Computed values

VASP (PBE, rigid bands) gives Cl/Si1Ge1/H (strain ε = −1.5%, hole concentration p = 8×10¹² cm⁻²) a Stark contribution to the band-gap shift of -57 meV, a Vg of -1.31 V and a capacitive equivalent thickness of 1.60 nm.